GeSi2N4 [Imma] / HSE06@PBE / computed minimum vertical band gap: 3.037 eV
ordered Mg0.25Cd0.5Zn0.25O [Pm], +1.8% shear strain between [100] and [010] / RPBE / computed minimum vertical band gap: 0.733 eV